[r²SCAN] orthorhombic perovskite RhPrO₃, at 300 K: percentage ratio of third-order to harmonic forces under classical thermal sampling = 16, four-phonon scattering as a percentage of all scattering of heat-carrying phonons = 7, wave-like tunneling share of κ_L in percent = 5